Relaxed structures from a DFT study of Ti on Si's site at the Si core of the Lomer edge dislocation in SiC (F-43m)

They can include metastable forms and reference structures, such as a clean host or a free molecule. Learned potentials proposed many of the starting structures, and made any amorphous part.

The defect in the dipole's cell (C280Si279Ti, charge -2), relaxed in r2SCAN:
560
Lattice="15.3561 -15.482 -1.5404 15.3562 15.482 1.5401 0 0 12.3218" pbc="T T T"
Si 15.314 -13.819 0.001
C 13.916 -12.651 0.001
C 16.968 -12.725 0.002
Si 15.748 -9.395 0.002
Si 18.826 -9.439 0.002
Si 12.738 -9.319 0.001
Si 9.728 -9.207 0.001
C 14.276 -8.264 0.001
C 17.312 -8.303 0.002
C 20.422 -8.338 -0.006
C 8.186 -8.195 0.001
C 11.27 -8.207 0.001
Si 6.649 -5.161 0.001
Si 9.728 -5.16 0.001
Si 12.739 -5.07 0.001
Si 15.737 -4.987 0.002
Si 18.823 -4.948 0.002
Si 21.966 -4.884 0.002
Si 25.117 -4.882 0.001
C 8.188 -4.178 0.001
C 5.178 -4.059 0.001
C 11.198 -4.059 0
C 14.168 -3.907 0.001
C 17.218 -3.859 0.002
C 20.341 -3.791 0.002
C 26.746 -3.788 0
C 23.542 -3.692 0.001
Si 7.039 -1.039 -0.001
Si 9.341 -1.038 -0.002
Si 4.174 -0.679 -0.001
Si 12.209 -0.68 -0.002
Si 1.124 -0.582 0.001
Si 15.256 -0.584 0.001
Si 18.357 -0.52 0.002
Si 28.731 -0.516 0.001
Si 21.548 -0.371 0.002
Si 25.534 -0.368 0.001
C 15.067 -14.904 1.542
Si 14.072 -11.563 1.542
Si 17.116 -11.629 1.542
C 18.738 -10.561 1.542
C 15.657 -10.488 1.542
C 12.674 -10.374 1.541
Si 8.187 -7.183 1.542
Si 11.274 -7.185 1.541
Si 14.289 -7.193 1.542
Si 17.327 -7.188 1.542
Si 20.432 -7.193 1.543
Si 23.543 -7.202 1.541
C 6.64 -6.176 1.542
C 9.734 -6.176 1.541
C 12.778 -6.118 1.541
C 15.788 -6.081 1.542
C 18.866 -6.072 1.542
C 21.988 -6.035 1.542
Si 8.19 -3.174 1.54
Si 5.251 -3.015 1.541
Si 11.129 -3.014 1.54
Si 14.047 -2.819 1.542
Si 17.1 -2.754 1.542
Si 20.255 -2.663 1.543
Si 26.829 -2.664 1.541
Si 23.538 -2.534 1.542
C 6.773 -2.05 1.54
C 9.605 -2.049 1.539
C 3.929 -1.759 1.541
C 12.452 -1.76 1.54
C 15.471 -1.671 1.541
C 18.566 -1.612 1.542
C 28.527 -1.609 1.541
C 21.775 -1.481 1.542
C 25.314 -1.478 1.541
Si 6.233 1.418 1.534
Si 10.152 1.416 1.532
Si 3.049 1.598 1.542
Si 13.331 1.597 1.539
Si 16.416 1.662 1.541
Si 19.433 1.758 1.542
Si 27.649 1.759 1.541
Si 22.251 2.083 1.542
Si 24.831 2.084 1.541
C 8.188 2.297 1.478
C 4.782 2.652 1.543
C 11.597 2.654 1.539
C 14.765 2.759 1.54
C 17.814 2.831 1.54
C 20.7 3.048 1.542
C 26.385 3.048 1.541
C 23.542 3.321 1.542
Si 6.606 5.96 1.541
Si 9.77 5.96 1.538
Si 12.904 6.042 1.539
Si 15.981 6.085 1.54
Si 18.991 6.162 1.542
Si 22 6.274 1.542
C 8.188 7.112 1.542
C 11.309 7.146 1.532
C 14.419 7.182 1.54
C 17.454 7.219 1.541
C 20.46 7.275 1.542
Si 18.994 10.411 1.541
Si 12.907 10.535 1.54
Si 15.996 10.494 1.541
C 14.516 11.626 1.541
C 17.566 11.577 1.541
Si 15.314 -13.819 3.082
C 13.916 -12.651 3.082
C 16.968 -12.725 3.082
Si 15.748 -9.395 3.082
Si 18.826 -9.439 3.082
Si 12.738 -9.319 3.082
Si 9.728 -9.207 3.082
C 14.276 -8.264 3.082
C 17.312 -8.303 3.083
C 20.422 -8.337 3.09
C 8.186 -8.195 3.082
C 11.27 -8.207 3.082
Si 6.649 -5.161 3.082
Si 9.728 -5.16 3.082
Si 12.739 -5.069 3.082
Si 15.737 -4.987 3.083
Si 18.823 -4.948 3.084
Si 21.966 -4.884 3.083
Si 25.117 -4.882 3.082
C 8.188 -4.177 3.081
C 5.178 -4.058 3.082
C 11.198 -4.058 3.081
C 14.168 -3.907 3.082
C 17.218 -3.859 3.083
C 20.341 -3.791 3.083
C 26.746 -3.788 3.081
C 23.542 -3.692 3.082
Si 7.04 -1.041 3.082
Si 9.34 -1.04 3.081
Si 4.176 -0.678 3.082
Si 12.207 -0.679 3.081
Si 1.124 -0.582 3.082
Si 15.256 -0.584 3.082
Si 18.357 -0.52 3.082
Si 28.731 -0.516 3.082
Si 21.548 -0.371 3.083
Si 25.534 -0.368 3.082
C 5.894 0.37 3.083
C 10.486 0.368 3.079
C 2.799 0.515 3.083
C 13.581 0.515 3.079
C 16.667 0.577 3.081
C 19.759 0.675 3.081
C 27.328 0.676 3.082
C 22.723 1.068 3.082
C 24.362 1.069 3.082
Ti 8.192 3.582 3.079
Si 4.888 3.77 3.084
Si 11.491 3.771 3.079
Si 14.615 3.852 3.08
Si 17.656 3.916 3.081
Si 20.606 4.097 3.082
Si 26.477 4.1 3.082
Si 23.541 4.286 3.082
C 6.498 4.845 3.084
C 9.877 4.847 3.078
C 12.992 4.924 3.08
C 16.072 4.995 3.08
C 19.054 5.108 3.082
C 22.012 5.269 3.082
C 25.072 5.269 3.082
Si 11.297 8.288 3.08
Si 14.404 8.293 3.08
Si 17.442 8.287 3.081
Si 20.457 8.295 3.082
C 9.743 9.449 3.081
C 12.865 9.413 3.081
C 15.943 9.403 3.081
C 18.953 9.365 3.082
Si 14.633 12.727 3.081
Si 17.689 12.662 3.081
C 16.266 13.813 3.082
C 15.067 -14.904 4.622
Si 14.075 -11.563 4.622
Si 17.125 -11.63 4.622
C 18.76 -10.56 4.622
C 15.665 -10.489 4.622
C 12.677 -10.374 4.622
Si 8.187 -7.183 4.622
Si 11.274 -7.185 4.622
Si 14.29 -7.193 4.622
Si 17.327 -7.188 4.624
Si 20.432 -7.191 4.626
Si 23.542 -7.202 4.621
C 6.64 -6.176 4.622
C 9.734 -6.176 4.622
C 12.778 -6.118 4.622
C 15.789 -6.082 4.623
C 18.865 -6.07 4.626
C 21.988 -6.035 4.623
Si 8.19 -3.174 4.623
Si 5.25 -3.015 4.623
Si 11.129 -3.014 4.622
Si 14.047 -2.819 4.622
Si 17.1 -2.754 4.623
Si 20.255 -2.663 4.624
Si 26.828 -2.664 4.622
Si 23.538 -2.534 4.623
C 6.773 -2.05 4.623
C 9.605 -2.049 4.623
C 3.928 -1.76 4.623
C 12.451 -1.76 4.622
C 15.471 -1.671 4.622
C 18.566 -1.612 4.623
C 28.526 -1.609 4.622
C 21.775 -1.481 4.623
C 25.314 -1.478 4.622
Si 6.234 1.421 4.631
Si 10.153 1.415 4.627
Si 3.049 1.598 4.623
Si 13.331 1.597 4.62
Si 16.416 1.662 4.622
Si 19.433 1.758 4.622
Si 27.649 1.759 4.622
Si 22.251 2.083 4.623
Si 24.831 2.084 4.622
C 4.78 2.652 4.623
C 11.596 2.654 4.618
C 14.765 2.759 4.62
C 17.814 2.831 4.621
C 20.7 3.048 4.623
C 26.385 3.049 4.622
C 23.542 3.321 4.622
Si 6.605 5.96 4.624
Si 9.769 5.96 4.622
Si 12.905 6.042 4.62
Si 15.981 6.085 4.62
Si 18.991 6.162 4.622
Si 22 6.274 4.622
C 8.187 7.112 4.62
C 11.309 7.146 4.628
C 14.419 7.182 4.621
C 17.454 7.219 4.622
C 20.46 7.275 4.622
Si 18.995 10.411 4.622
Si 12.907 10.535 4.622
Si 15.996 10.494 4.622
C 14.516 11.626 4.622
C 17.566 11.577 4.622
C 8.172 2.299 4.683
Si 15.315 -13.818 6.162
C 13.917 -12.65 6.162
C 16.97 -12.724 6.163
Si 15.751 -9.395 6.163
Si 18.832 -9.441 6.163
Si 12.739 -9.319 6.162
Si 9.728 -9.208 6.162
C 20.432 -8.351 6.163
C 14.278 -8.264 6.162
C 17.316 -8.304 6.163
C 8.186 -8.195 6.162
C 11.27 -8.208 6.162
Si 6.649 -5.161 6.162
Si 9.728 -5.16 6.162
Si 12.739 -5.07 6.162
Si 15.738 -4.987 6.163
Si 18.823 -4.947 6.165
Si 21.966 -4.884 6.163
Si 25.116 -4.883 6.162
C 8.188 -4.178 6.162
C 5.178 -4.059 6.163
C 11.198 -4.059 6.162
C 14.168 -3.907 6.163
C 17.218 -3.859 6.164
C 20.341 -3.791 6.164
C 26.746 -3.788 6.162
C 23.542 -3.692 6.163
Si 7.038 -1.039 6.164
Si 9.341 -1.038 6.163
Si 4.173 -0.68 6.165
Si 12.209 -0.679 6.164
Si 1.124 -0.582 6.162
Si 15.256 -0.583 6.162
Si 18.357 -0.519 6.163
Si 28.731 -0.516 6.162
Si 21.548 -0.37 6.163
Si 25.534 -0.368 6.162
C 5.884 0.366 6.168
C 10.494 0.366 6.167
C 2.796 0.515 6.163
C 13.582 0.515 6.161
C 16.667 0.577 6.162
C 19.759 0.675 6.162
C 27.328 0.677 6.162
C 22.723 1.068 6.163
C 24.362 1.069 6.162
Si 8.184 3.576 6.164
Si 4.908 3.763 6.162
Si 11.468 3.763 6.159
Si 14.605 3.851 6.16
Si 17.653 3.916 6.161
Si 20.605 4.097 6.163
Si 26.478 4.1 6.162
Si 23.541 4.286 6.162
C 6.592 4.783 6.161
C 9.778 4.782 6.156
C 12.969 4.923 6.159
C 16.065 4.995 6.16
C 19.051 5.108 6.162
C 22.011 5.269 6.163
C 25.072 5.269 6.162
Si 11.298 8.289 6.164
Si 14.403 8.293 6.161
Si 17.441 8.287 6.162
Si 20.457 8.295 6.162
C 9.742 9.449 6.162
C 12.865 9.414 6.163
C 15.943 9.402 6.162
C 18.953 9.365 6.162
Si 14.633 12.727 6.162
Si 17.689 12.662 6.162
C 16.266 13.813 6.162
C 15.068 -14.903 7.703
Si 14.076 -11.563 7.703
Si 17.126 -11.63 7.703
C 18.761 -10.56 7.704
C 15.665 -10.488 7.703
C 12.677 -10.374 7.702
Si 8.187 -7.183 7.702
Si 11.274 -7.186 7.702
Si 14.291 -7.194 7.703
Si 17.329 -7.189 7.703
Si 20.437 -7.199 7.703
Si 23.543 -7.203 7.702
C 6.64 -6.177 7.702
C 9.735 -6.177 7.702
C 12.779 -6.118 7.702
C 15.79 -6.083 7.703
C 18.869 -6.074 7.704
C 21.989 -6.036 7.703
Si 8.189 -3.175 7.703
Si 5.25 -3.016 7.703
Si 11.129 -3.015 7.702
Si 14.047 -2.82 7.703
Si 17.099 -2.754 7.703
Si 20.255 -2.663 7.704
Si 26.828 -2.664 7.702
Si 23.538 -2.533 7.703
C 6.772 -2.051 7.703
C 9.605 -2.05 7.703
C 3.927 -1.761 7.704
C 12.452 -1.761 7.703
C 15.471 -1.67 7.702
C 18.565 -1.612 7.703
C 28.526 -1.609 7.702
C 21.775 -1.48 7.703
C 25.314 -1.478 7.702
Si 6.233 1.434 7.703
Si 10.149 1.434 7.702
Si 3.049 1.599 7.703
Si 13.329 1.599 7.7
Si 16.414 1.663 7.702
Si 19.433 1.758 7.703
Si 27.65 1.759 7.702
Si 22.251 2.083 7.703
Si 24.831 2.084 7.702
C 8.188 2.411 7.709
C 4.78 2.655 7.704
C 11.597 2.657 7.699
C 14.762 2.76 7.7
C 17.813 2.832 7.701
C 20.699 3.048 7.703
C 26.386 3.049 7.702
C 23.542 3.321 7.703
Si 6.622 5.946 7.702
Si 9.751 5.945 7.7
Si 12.898 6.039 7.7
Si 15.978 6.085 7.701
Si 18.989 6.161 7.702
Si 22 6.274 7.703
C 8.187 7.111 7.701
C 11.297 7.132 7.701
C 14.414 7.18 7.701
C 17.452 7.219 7.702
C 20.459 7.275 7.702
Si 18.994 10.411 7.703
Si 12.907 10.535 7.703
Si 15.995 10.494 7.702
C 14.515 11.626 7.703
C 17.565 11.577 7.703
Si 15.315 -13.818 9.243
C 13.917 -12.65 9.243
C 16.97 -12.724 9.243
Si 15.751 -9.395 9.243
Si 18.832 -9.441 9.244
Si 12.739 -9.319 9.243
Si 9.728 -9.208 9.243
C 20.433 -8.352 9.243
C 14.278 -8.264 9.243
C 17.316 -8.305 9.244
C 8.186 -8.195 9.243
C 11.27 -8.208 9.243
Si 6.649 -5.162 9.243
Si 9.728 -5.161 9.242
Si 12.739 -5.07 9.242
Si 15.738 -4.988 9.243
Si 18.824 -4.948 9.243
Si 21.966 -4.884 9.243
Si 25.116 -4.883 9.242
C 8.188 -4.179 9.242
C 5.177 -4.059 9.243
C 11.199 -4.059 9.242
C 14.169 -3.908 9.242
C 17.218 -3.859 9.243
C 20.341 -3.791 9.243
C 26.746 -3.788 9.241
C 23.542 -3.692 9.242
Si 7.039 -1.039 9.242
Si 9.34 -1.037 9.242
Si 4.176 -0.678 9.243
Si 12.206 -0.677 9.242
Si 1.125 -0.582 9.243
Si 15.255 -0.583 9.242
Si 18.356 -0.519 9.243
Si 28.731 -0.516 9.242
Si 21.548 -0.37 9.243
Si 25.534 -0.368 9.243
C 5.896 0.375 9.243
C 10.483 0.375 9.241
C 2.799 0.516 9.243
C 13.58 0.516 9.241
C 16.666 0.578 9.242
C 19.759 0.675 9.242
C 27.329 0.677 9.243
C 22.723 1.068 9.243
C 24.362 1.069 9.243
Si 8.189 3.587 9.242
Si 4.91 3.764 9.244
Si 11.467 3.765 9.24
Si 14.605 3.852 9.241
Si 17.652 3.916 9.242
Si 20.605 4.097 9.243
Si 26.478 4.1 9.242
Si 23.541 4.286 9.243
C 6.595 4.785 9.243
C 9.777 4.785 9.241
C 12.969 4.924 9.24
C 16.064 4.995 9.241
C 19.051 5.108 9.243
C 22.011 5.269 9.243
C 25.073 5.269 9.243
Si 11.292 8.283 9.241
Si 14.401 8.291 9.241
Si 17.44 8.286 9.242
Si 20.456 8.295 9.243
C 9.741 9.447 9.242
C 12.862 9.41 9.241
C 15.941 9.401 9.242
C 18.952 9.364 9.242
Si 14.633 12.727 9.242
Si 17.688 12.661 9.243
C 16.266 13.814 9.243
C 15.067 -14.904 10.783
Si 14.075 -11.563 10.783
Si 17.125 -11.63 10.784
C 18.76 -10.561 10.785
C 15.665 -10.489 10.784
C 12.677 -10.374 10.783
Si 8.187 -7.183 10.783
Si 11.274 -7.186 10.783
Si 14.29 -7.193 10.783
Si 17.328 -7.188 10.783
Si 20.432 -7.192 10.78
Si 23.543 -7.202 10.783
C 6.64 -6.176 10.783
C 9.735 -6.177 10.783
C 12.778 -6.118 10.783
C 15.789 -6.082 10.783
C 18.866 -6.071 10.782
C 21.988 -6.035 10.783
Si 8.189 -3.175 10.782
Si 5.25 -3.016 10.782
Si 11.129 -3.015 10.782
Si 14.048 -2.82 10.782
Si 17.1 -2.754 10.783
Si 20.255 -2.663 10.784
Si 26.828 -2.664 10.782
Si 23.538 -2.534 10.783
C 6.772 -2.051 10.782
C 9.605 -2.05 10.781
C 3.927 -1.761 10.782
C 12.452 -1.761 10.78
C 15.471 -1.671 10.782
C 18.566 -1.612 10.783
C 28.526 -1.609 10.782
C 21.775 -1.481 10.783
C 25.314 -1.478 10.783
Si 6.234 1.435 10.782
Si 10.15 1.433 10.781
Si 3.049 1.599 10.784
Si 13.329 1.599 10.781
Si 16.414 1.663 10.782
Si 19.433 1.758 10.783
Si 27.65 1.759 10.783
Si 22.251 2.083 10.784
Si 24.831 2.084 10.783
C 8.186 2.411 10.774
C 4.78 2.655 10.784
C 11.598 2.657 10.78
C 14.763 2.76 10.781
C 17.813 2.832 10.782
C 20.699 3.048 10.783
C 26.386 3.049 10.783
C 23.542 3.322 10.783
Si 6.623 5.946 10.784
Si 9.752 5.945 10.782
Si 12.898 6.04 10.781
Si 15.978 6.085 10.782
Si 18.989 6.161 10.783
Si 22 6.274 10.783
C 8.188 7.111 10.783
C 11.298 7.132 10.782
C 14.414 7.18 10.781
C 17.452 7.219 10.783
C 20.459 7.275 10.783
Si 18.994 10.41 10.783
Si 12.907 10.535 10.781
Si 15.995 10.493 10.782
C 14.515 11.626 10.782
C 17.565 11.576 10.783
C 5.884 0.366 12.317
C 10.495 0.366 12.315
C 2.796 0.515 12.324
C 13.583 0.515 12.321
C 16.667 0.577 12.322
C 19.759 0.675 12.323
C 27.328 0.676 12.323
C 22.723 1.068 12.324
C 24.362 1.069 12.323
Si 8.189 3.576 12.319
Si 4.909 3.762 12.326
Si 11.469 3.763 12.322
Si 14.606 3.851 12.322
Si 17.653 3.916 12.322
Si 20.605 4.097 12.324
Si 26.478 4.1 12.323
Si 23.541 4.286 12.323
C 6.594 4.783 12.327
C 9.78 4.782 12.324
C 12.97 4.924 12.322
C 16.065 4.995 12.322
C 19.051 5.108 12.323
C 22.011 5.269 12.324
C 25.072 5.269 12.323
Si 11.298 8.29 12.318
Si 14.403 8.293 12.321
Si 17.441 8.287 12.323
Si 20.457 8.295 12.323
C 9.742 9.449 12.322
C 12.865 9.414 12.32
C 15.942 9.402 12.322
C 18.953 9.365 12.323
Si 14.633 12.727 12.322
Si 17.688 12.661 12.322
C 16.266 13.813 12.323
